Within HSE06, scandium substituting for aluminum adjacent to an aluminum monovacancy (ScAl–VAl) in wurtzite AlN (charge -1, spin 1, about Cs symmetry, nucleus: N with 4 Al at 1.89 to 1.90 Å, 2.91 Å from the atom with the most spin, mean of 2 alike) is found to have an isotropic part of the nitrogen-14 hyperfine tensor of 1.77 MHz, a ¹⁴N anisotropic hyperfine constant b (A∥ = a + 2b) of 0.92 MHz, an e²Qq/h (¹⁴N) of -0.04 MHz, an atomic spin population (Voronoi partitioning) of 0.030 electrons, a local s-channel spin population (PAW-sphere projection) of 0.002 electrons and a PAW-sphere p spin population of the atom of 0.022 electrons.